Simulation summary

At the r2SCAN+rVV10 level, Cl adatom on a bare MgO(100) slab (adsorbate surface density 0.71 × 10¹⁸ m⁻²) shows a closest bonding distance of adsorbate Cl to surface Mg of 2.65 Å.